[r2SCAN meta-GGA] PtSi (platinum monosilicide) (Pnma), freestanding NW (wire axis ∥ [100], D = 1.17 nm), modeled as a periodic Pt20Si20 cell of 40 atoms: broken-bond fraction of the ideal bulk-truncated structure (bulk bonds ≤ 2.9 Å) = 18 %, ratio of undercoordinated to total atoms Nuc/N_tot for the ideal bulk truncation = 55 %
[r2SCAN meta-GGA] PtAl2 (platinum dialuminide) (Fm-3m), freestanding NW (wire axis ∥ [110], D = 1.14 nm), modeled as a periodic Al16Pt9 cell of 25 atoms: broken-bond fraction of the ideal bulk-truncated structure (bulk bonds ≤ 3.07 Å) = 22 %, ratio of undercoordinated to total atoms Nuc/N_tot for the ideal bulk truncation = 72 %